First-principles data

Formula  Symmetry  Theory  Result
KVO$_3$·H$_2$O  Pnma, orthorhombic  r²SCAN  E$_{form}$ -1.97 eV atom⁻¹
Al$_2$SiTi (111)  P4$_2$/mmc, tetragonal  r²SCAN  γ$_{surf}$ 1.44 J m-2